Computed values

crystal, symmetry, method, maximum long-time d-shell magnetic moment in the paramagnetic phase [μ_B], max. instantaneous d moment [μ_B], effective mass enhancement
CoFe7, "Fm-3m, cubic", PBEsol+DMFT, 0.704, 1.949, 1.941